Calculated properties

At the mBEEF level, C2H6Hg (space group P21/c) shows a calculated energy gap of 4.8 eV. At the HSE06+BSE level, Na2LiAg3C6 (space group R32) shows a binding energy E_bind of the lowest momentum-direct exciton of 0.719 eV, a photon energy of the first optically allowed exciton resonance of 3.038 eV, a R at 589 nm of 13.73 % and a 589 nm refractive index of 2.177. According to WC, SrY2S3 (space group P-3m1) (P-3m1 starting geometry (form 1)) has a density of states within about 0.4 eV of the Fermi energy of 0.359 states/eV per atom. At the DFT (PBEsol) level, Cd2FeHgTe4 (space group Pmm2) (under uniaxial strain of +0.75% in the [010] direction) shows a net magnetic moment μ of 0.0 μB per atom. According to DFT-LDA, TaNbSe (space group I4mm) (remark: doubtful: it includes the strain energy of another functional's geometry) has an E − E(P4mm order, 54% unlike pairs) of -15.60 meV per atom. At the SG4 level, NdRh6Ge4 (space group P-6m2) (external pressure of 16 GPa) shows a R at 589 nm of 53.06 %, a 193 nm refractive index of 1.964 and a k (193 nm) of 1.931. According to TASK, SrCaSCl2 (space group P2/m) has a conduction-band effective mass of 0.77 m0. At the r2SCAN meta-GGA level, Co3GeTe4 (space group I-42m) (spins ferromagnetic) shows an atomic volume of 27 Å³/atom. According to DFT (PBEsol), LaCeCu2Ge2 (space group P-6m2) (remark: doubtful) has a density of states within about 0.4 eV of the Fermi energy of 1.847 states/eV per atom. At the HSE06 hybrid DFT level, Mn3Co2PtIr2 (space group Fmm2) (lattice fixed to that of Mn3Co2PtNi2) shows a net magnetic moment μ of 0.0 μB per atom. At the GAM level, BiSe2 (space group P-1) (at 3 GPa) shows a conduction-band effective mass of 0.11 m0. According to PET-MAD-S 1.6 (machine-learned potential), Rh (space group Fm-3m) (+1.2% uniaxial strain along [111]) has a ΔE vs. the undeformed cell of 2.451 meV per atom and a longitudinal stress in uniaxial tension (+) or compression (−) of 4.727 GPa. At the r2SCAN meta-GGA level, Ba2LaTaO6 (space group C2/m) (under uniaxial strain of +0.5% in the [100] direction) (remark: doubtful) shows a conduction-band effective mass of 0.76 m0. According to r2SCAN meta-GGA, CuWS4 (space group P2/c) (at 2 GPa) has a unit cell dimension a of 5.264 angstrom, a lattice constant b of 6.947 angstrom, a unit-cell edge length c of 5.871 angstrom, a ρ_calc of 5.812 g/cm3, an average nearest-neighbor distance of 2.291 angstrom and a shortest bond length from Cu to its first coordination sphere of 2.331 angstrom. At the HSE06+D3 level, SnTeS4 (space group P2/m) shows a calculated energy gap of 1.3 eV. According to SOGGA, Hf2ZnAl (space group Amm2) has a formation enthalpy of -0.3 eV/atom.